Simulation summary

Calculations on missing O atom with 2 H atoms added, near the boundary of amorphous HfO₂ on amorphous SiO₂ (5.5 angstroms inside the SiO₂ (amorphous) from interface 1) with TASK (remark: one site in one model; the passivant doesn't stay bonded at the defect; its depth differs with its charge; the same calculation in HSE06 missed its lab check) yield a +4/+2 trap level above the valence band edge of amorphous HfO₂ of 0.22 eV and a +2/0 trap level above the valence band edge of amorphous HfO₂ of 1.96 eV.